formula  space group  system  experiment  method  result
Bi2Sc2Rb2S  I4/mmm  same cell size and shape as Cs2Sc2Bi2S  -  r²SCAN-L  near-Fermi-level density of states (DOS, window half-width ≈ 0.2 eV) 0.212 states/eV per atom
ZnPbTe2  R3m  biaxial ε∥ = -1%, (0001) plane  -  r²SCAN+D3(BJ)  theoretical band gap 0.94 eV
ErCsO2  R-3m  -  -  DFT-PBEsol  wavenumber of the lowest-lying optical phonon at the Brillouin zone centre (negative if imaginary) 47.94 cm-1
ordered HgSe0.8Te0.2  P3m1  -0.5% strain applied along the [0001] axis  -  DFT-r2SCAN  average lateral strain 0.154 %
A15 IrCr3  -  biaxial ε∥ = +1.5%, (001) plane  unstrained IrCr3 (Pm-3n): band gap 0 eV (a metal, no gap)  DFT (LDA)  theoretical band gap 0.00 eV
VTaSiC3  P3m1  -  -  PET-MAD-S 1.6 (machine-learned potential)  bulk elastic modulus 208 GPa
C6H12Bi2O8  P-1  -  -  r²SCAN+D3(BJ)  harmonic average of the effective mass of holes over crystal directions 2.645 m_e
Zr3Se2  I4/mmm  at 4.5 GPa  -  MS-PBEl  near-Fermi-level density of states (DOS, window half-width ≈ 0.2 eV) 0.411 states/eV per atom
InZn2Pd3  P4/mmm  -  -  r²SCAN-L  near-Fermi-level density of states (DOS, window half-width ≈ 0.2 eV) 0.376 states/eV per atom
ZnHgGe2P3As  P1  -  -  DFT-r2SCAN  formation enthalpy -0.13 eV/atom
Ru2LaSrSi2  P4mm  -  -  DFT-PBEsol  wavenumber of the lowest-lying optical phonon at the Brillouin zone centre (negative if imaginary) 102.5 cm-1
hexachlorobenzene (C6Cl6)  -  -  -  HSE06+D3  volume 20.1 Å^3/atom